Calculated properties

With r2SCAN+D3(BJ), we obtain for rhombohedral BiSbTe₃ (space group R3m) (remark: doubtful: it includes the strain energy of another functional's geometry) a ΔE_f of -0.19 eV atom⁻¹.